{"compound": "trigonal CsK2Br3", "space_group": "P-3m1, No. 164", "method": "r²SCAN+rVV10", "effective hole mass parallel to the ab plane [m0]": 3.6, "m_h* (∥ c) [m0]": 3.9}